According to transition-state theory on HSE06-D3(BJ)//r²SCAN+rVV10, the reaction H* + H* → H2(g) (recombinative desorption) at neighbouring atoms of two dimers in one row (Ge-H and Ge-H) on otherwise clean Si(001)-2×1, with its top layer of Ge (2.36 nm² cell) (remark: r2SCAN+rVV10 missed its lab check on barriers; a state with two lone dangling bonds may have a lower, spin-polarized form) has a log10 k (s⁻¹) for barrier crossing from the initial state of the path, 400 °C of 2.1, a log10 k (s⁻¹) for barrier crossing from the initial state of the path, 600 °C of 4.7, a log10 k (s⁻¹) for barrier crossing from the initial state of the path, 800 °C of 6.3 and a log10 k (s⁻¹) for barrier crossing from the initial state of the path, 1000 °C of 7.4.

According to transition-state theory on ωB97M-V//r²SCAN+rVV10 with a CCSD(T) cluster correction, the reaction N-H* + SiH2(NEt2)2 → N-SiH2(NEt2)* + HNEt2 (first ligand exchange) on β-phase Si3N4(0001) with surface group densities of 6.0 nm⁻² (NH2) and 6.0 nm⁻² (NH) (surface cell area 1.50 nm²) (remark: r2SCAN+rVV10 missed its lab check on barriers) has a log10 of the rate constant in s⁻¹ from the adsorbed state at 100 °C of -4.9, a log10 of the rate constant in s⁻¹ from the adsorbed state at 200 °C of -1.3, a log10 of the rate constant in s⁻¹ from the adsorbed state at 300 °C of 0.9 and a log10 of the rate constant in s⁻¹ from the adsorbed state at 400 °C of 2.5.